formula  space group  system  theory  remark  result
As1 Au1 Sn1  C2, monoclinic  (100)-oriented surface, d_slab = 16.7 Å  r2SCAN  -  mean nearest-neighbour distance 2.550 angstrom; slab thickness d between the centres of the outermost atoms 15.19 angstrom; shortest interatomic contact 2.464 angstrom
D024 TiPt3  P63/mmc  Pd substituting for Pt (site 1 of 2), 1 in 24  PBEsol  -  DOS within ~0.4 eV of E_F 0.540 states/eV per atom
Au2 Bi1 Mg1  P4/mmm, tetragonal  point defect V_Bi⁰, 32-atom supercell, referenced to the pure elements  r2SCAN  doubtful  energy of formation 0.14 eV
La1 N2 O1 Ta1  Pmc2_1, orthorhombic  point defect Ca_La (8-fold site), 1 out of 8  HSE06  doubtful: it includes the strain energy of another functional's geometry  ΔE_sub 3.10 eV
C2 Ge3  Imm2, orthorhombic  (110)-oriented surface, d_slab = 8.1 Å  HSE06  doubtful: it includes the strain energy of another functional's geometry  surface energy γ 1.87 J m-2
Au1 O2 Pd1  P6_3/mmc, hexagonal  point defect Au_Pd⁰, supercell of 32 atoms  HSE06  -  DOS within ~0.4 eV of E_F 0.400 states/eV per atom
CsCl-type LaIn  -  point defect V_La⁰, supercell of 32 atoms, under indium-rich conditions  rev-vdW-DF2  doubtful: it includes the strain energy of another functional's geometry  energy of formation 1.02 eV
Ge2 Sc1 Y1  Pmc2_1, orthorhombic  -  r²SCAN+SOC  -  DOS within ~0.2 eV of E_F 0.437 states/eV per atom
Cd2 Mg1 S1 Se2  P3m1, trigonal  point defect Bi_Se (next to 3 Cd and 3 Mg), 1 out of 18  r2SCAN  -  ΔE_sub 3.32 eV
TaTiW2Mo2  I4/mmm  -  r2SCAN  -  DOS within ~0.4 eV of E_F 0.782 states/eV per atom; Voigt–Reuss–Hill shear modulus 73.95 GPa; Young's modulus (Voigt–Reuss–Hill average) 201.7 GPa; ΔE_mix vs. P4/mmm TaW3Mo2 and P4/mmm TaTi3Mo2 -36.66 meV per atom; Poisson's ratio (Voigt–Reuss–Hill average) 0.364; v_L (polycrystal) 5.032 km s⁻¹
Ge2 Pd3 Si1 Ti3  P-62m, hexagonal  (10-10)-oriented surface, d_slab = 22.6 Å  r²SCAN+D3(BJ)+SOC  doubtful: it includes the strain energy of another functional's geometry  surface energy γ 2.53 J m-2
In1 N1 Sc2  R-3m, rhombohedral  point defect V_Sc⁰, supercell of 28 atoms  r2SCAN  -  DOS within ~0.4 eV of E_F 0.476 states/eV per atom
ordered Sr0.75Ca0.25S  P4/mmm, tetragonal  (110)-oriented surface, d_slab = 14.7 Å  vdW-DF2  doubtful: it includes the strain energy of another functional's geometry  surface energy γ 0.47 J m-2
CsRb3K2Bi2  P3m1  neutral Cs-on-K antisite (next to 3 Bi, 3 Cs and 3 Rb), 32-atom cell  HSE06  -  computed width of the largest electronic gap close to E_F 0.337 eV; computed electronic gap between occupied and empty levels 0.337 eV
Au3 Ba1 Ge1  C2/m, monoclinic  point defect Sb_Ge, 1 out of 6  SG4  -  DOS within ~0.4 eV of E_F 0.392 states/eV per atom
Ag1 Ga1 Sc1  P-62m, hexagonal  (10-10)-oriented surface, d_slab = 12.8 Å  HSE06  doubtful  DOS within ~0.2 eV of E_F 0.443 states/eV per atom
cubic TiS2  Fd-3m  Cu substituting for Ti, 12.5% Cu  rMS-RPBEl  -  computed electronic gap between occupied and empty levels 0.000 eV
Au1 Cu2 Sn3  R-3, rhombohedral  (11-20)-oriented surface, d_slab = 10.9 Å  HSE06  -  work function φ 4.35 eV
Al2 Ca3 Ga4  C2/m, monoclinic  point defect Al_Ca⁰ (12-fold site), 27-atom supercell, referenced to the pure elements  r2SCAN  -  energy of formation 2.70 eV
pyrochlore Y2V2O7  -  point defect Pd_V, 1 out of 8  r2SCAN  -  DOS within ~0.4 eV of E_F 0.182 states/eV per atom; near-E_F spin polarization 98.60 %; total spin moment m_s of the cell 7 μ_B; maximum local spin moment 0.882 μ_B
Ag4 Ge2 Hg1 S7  Cc, monoclinic  point defect Si_Ge (site 1 of 2), 1 out of 4  PBEsol  -  computed width of the largest electronic gap close to E_F 0.549 eV; computed electronic gap between occupied and empty levels 0.549 eV
Ca1 K2 S4 Sn2  C2/m, monoclinic  (100)-oriented surface, d_slab = 19.5 Å  HISS  -  ionization potential (IP) 4.52 eV
Ge1 La1 Mg2 Sn1  -  thin film exposing the (100) face, around 9 angstroms thick, outermost magnesium swapped out for aluminum  PBEsol  -  work function φ 3.33 eV
Ag1 Au2 Nb1  Cm, monoclinic  point defect Au_i⁰, supercell of 36 atoms  TM  -  DOS within ~0.4 eV of E_F 0.499 states/eV per atom
Ag1 Al1 Co1  I4mm, tetragonal  (100)-oriented surface, d_slab = 8.7 Å  EV93  -  work function φ 3.63 eV
Fr1 Ga1 P1  Immm, orthorhombic  (100)-oriented surface, d_slab = 7.7 Å  PBEsol  -  electron affinity (EA) 2.58 eV
FeVO4  Imma  neutral Fe vacancy, 24-atom cell  mTASK  doubtful: the moment doesn't fit the electron count, so bands are partly filled on this k-mesh  total spin moment m_s of the cell 3.414 μ_B; maximum local spin moment 3.732 μ_B
Rb2CuAuI2Br4  Fmmm  -  PET-OMat-S (machine-learned potential)  -  ΔE_f -0.95 eV per atom
As1 C2 Si1 Ti4  P-6m2, hexagonal  point defect Si_i⁰, 32-atom supercell, referenced to the pure elements  mBEEF  doubtful: it includes the strain energy of another functional's geometry  energy of formation 1.01 eV
Al3 Ga1 Ge2 W3  C2, monoclinic  -  PBEsol  -  K_0 184 GPa
Br5 Na2 Tl3  -  thin film exposing the (100) face, about 13 Å thick, orientation given in the ordered crystal's axes, with cesium in place of the outermost thallium  HSE12+SOC  -  computed E_gap 4.04 eV
Cu6 Pd1 Pt5  P2/m, monoclinic  -  LDA  -  DOS within ~0.4 eV of E_F 1.048 states/eV per atom